Computed values

At the HSE06 hybrid DFT level, Pt on a lattice site (PtSi) in Si (charge -1, spin 1/2, about C1 symmetry, nucleus: Si with 1 Pt at 2.32 Å and 3 Si at 2.34 to 2.40 Å, 2.32 Å from the atom with the most spin) (remark: not the lowest state that a search found; the ground state is unsure) shows a N↑ − N↓ in the atom's Voronoi cell of 0.122 electrons, a PAW-sphere s spin population of the atom of 0.008 electrons, a p-orbital spin population in the atom's PAW sphere of 0.037 electrons and a N_d↑ − N_d↓ in the atom's PAW sphere of 0.003 electrons.